Formula & Symmetry & Functional & Optical absorption per unit volume of a small spherical particle in water between 400 and 700 nm [μm²/μm³] & Optical absorption per unit volume of a small spherical particle in water between 700 and 1350 nm [μm²/μm³] \\
\hline
AuSnBi$_{2}$ & P4/nmm & r2SCAN+rVV10 & 11 & 3.1 \\